Computed values

We ran PBEsol on a neutral Zr-on-Ge antisite in Zr3Ge (P1) (32-atom cell) and found that its DOS within ~0.4 eV of E_F is 0.986 states/eV per atom.